Calculated properties

Within r2SCAN + spin-orbit coupling, Sr2BrCl3 (Amm2) is found to have an energy separation of the spin-split valence bands of 0.00 meV and a spin-orbit-induced spin splitting in the conduction band of 0.00 meV.